Simulation summary

Task: estimate the r²SCAN result for V6Mo5Ge in Immm.
Answer: resistivity times mean free path along worst axis 15.4 ×10⁻¹⁶ Ω m²

Q: What does r²SCAN give for AgZn6Al2 in No. 12?
A: The field gradient Vzz (Ag) is 5.76 ×10²¹ V/m², the field gradient's asymmetry (Ag) is 0.98, the field gradient Vzz (Al) is 2.57 ×10²¹ V/m², the field gradient's asymmetry (Al) is 0.52, the quadrupole coupling size (Al) is 9.13 MHz and the highest NQR line (Al) is 2.61 MHz.

Task: estimate the r²SCAN result for HfPdPt2 in No. 123.
Answer: mean interband ε2 from 800 to 2500 nm 6.7

Task: estimate the r²SCAN result for DyZn2 in No. 74 (remark: metallic, and in good metals electrons carry most of the heat).
Answer: electronic thermal conductivity by Wiedemann Franz at 300 K 22 W/(m K), bulk over shear modulus 1.69, longitudinal sound speed 3.99 km/s, transverse sound speed 2.29 km/s, mean sound speed 2.55 km/s, Debye temperature 282 K and minimum lattice thermal conductivity 0.66 W/(m K)

Q: What does r²SCAN+rVV10 give for ScSe3 in No. 63?
A: The field gradient Vzz (Sc) is 0.17 ×10²¹ V/m², the field gradient's asymmetry (Sc) is 0.11, the quadrupole coupling size (Sc) is 0.922 MHz and the highest NQR line (Sc) is 0.197 MHz.

Task: estimate the r²SCAN result for MgPtAu2 in No. 119.
Answer: states at Fermi level with spin-orbit coupling 0.24 per eV per atom

Task: estimate the r²SCAN+rVV10 result for Rb3CuCd2Cl9 in No. 164.
Answer: net moment 0.1 μB/atom

Task: estimate the r²SCAN+rVV10 result for C15H17N3O3S in P-1.
Answer: distance to the next valence band 0.01 eV

Q: What does HSE give for GeAs4Se8 in No. 216?
A: The calculated least direct gap is 1.49 eV and the calculated band gap with spin-orbit coupling is 0.86 eV.

Q: What does r²SCAN give for Sc2CoIn8 in No. 123?
A: The mean Bader basin volume (Sc) is 13.1 Å³, the mean Bader basin volume (Co) is 15.4 Å³ and the mean Bader basin volume (In) is 24.4 Å³.

Task: estimate the r²SCAN result for Nb3SiN in No. 63.
Answer: colour CIELAB (L*) 79, colour CIELAB (a*) -2, colour CIELAB (b*) -1 and colour CIELAB (C*) 2

Q: What does r²SCAN give for Sc2Al in No. 194?
A: The volume is 21 Å³/atom.